{"compound": "tetragonal Mg2Sc2Au3Zn", "space_group": "P-4m2", "method": "PET-OMat-S (machine-learned potential)", "remark": "without LO-TO splitting", "ω_max(Γ) [cm⁻¹]": 250}
{"compound": "rhombohedral RaSnF6", "space_group": "R-3", "system": "P = 3 GPa", "method": "r²SCAN+D3(BJ)", "remark": "without LO-TO splitting", "ω_max(Γ) [cm⁻¹]": 583}
{"compound": "TaPd2Ni", "space_group": "P4/mmm", "system": "-3.6% biaxial strain in the (001) plane, other dimensions held", "method": "HSE06", "remark": "without LO-TO splitting", "ω_max(Γ) [cm⁻¹]": 273}
{"compound": "trigonal Cu2ZrAs2", "space_group": "P-3m1", "method": "LDA", "remark": "without LO-TO splitting", "ω_max(Γ) [cm⁻¹]": 254}
{"compound": "triclinic Al6N2P2SbAs", "space_group": "P1", "method": "r²SCAN", "remark": "without LO-TO splitting", "ω_max(Γ) [cm⁻¹]": 673}
{"compound": "rhombohedral LaIr", "space_group": "R-3m", "system": "with the lattice vectors of LaCo", "method": "PBEsol", "remark": "without LO-TO splitting", "ω_max(Γ) [cm⁻¹]": 163}
{"compound": "cubic Sr2ScAlO6", "space_group": "Fm-3m", "method": "PBEsol", "remark": "without LO-TO splitting", "ω_max(Γ) [cm⁻¹]": 724}
{"compound": "tetragonal MgTa2O6", "space_group": "P42/mnm", "system": "-0.8% axial strain in the [110] direction", "method": "r²SCAN", "remark": "without LO-TO splitting", "ω_max(Γ) [cm⁻¹]": 897}
{"compound": "orthorhombic ordered K0.75Rb0.25I", "space_group": "Cmmm", "method": "PBEsol", "remark": "without LO-TO splitting", "ω_max(Γ) [cm⁻¹]": 121}
{"compound": "monoclinic Mg2CdHgS3Se", "space_group": "Pm", "method": "MACE-MPA-0 (machine-learned potential)", "remark": "without LO-TO splitting", "ω_max(Γ) [cm⁻¹]": 310}
{"compound": "orthorhombic SnO2", "space_group": "Pbca", "system": "(001) plane strained biaxially by +1.5%", "method": "r²SCAN", "remark": "without LO-TO splitting", "ω_max(Γ) [cm⁻¹]": 712, "experiment": "unstrained SnO2 (rutile, P42/mnm): highest zone-centre phonon = 777 cm⁻¹ (single crystal, B2g mode)"}
{"compound": "InGa4P2As3", "space_group": "R3m", "system": "+1.2% biaxial strain in the (0001) plane", "method": "HSE06", "remark": "without LO-TO splitting", "ω_max(Γ) [cm⁻¹]": 374}
{"compound": "rhombohedral Sc4Au3In", "space_group": "R-3m", "system": "P = 4.5 GPa", "method": "PBEsol", "remark": "without LO-TO splitting", "ω_max(Γ) [cm⁻¹]": 236}
{"compound": "Ag3CuAl4", "space_group": "P4/mmm", "method": "MACE-MPA-0 (machine-learned potential)", "remark": "without LO-TO splitting", "ω_max(Γ) [cm⁻¹]": 228}
{"compound": "tetragonal ZrSe", "space_group": "P4/nmm", "system": "with the lattice vectors of ZrS", "method": "r²SCAN", "remark": "without LO-TO splitting", "ω_max(Γ) [cm⁻¹]": 248}
{"compound": "orthorhombic CdPb2Sn2Te5", "space_group": "Imm2", "system": "with the lattice vectors of MgPb2Sn2Te5", "method": "SevenNet-l3i5 (machine-learned potential)", "remark": "without LO-TO splitting", "ω_max(Γ) [cm⁻¹]": 119}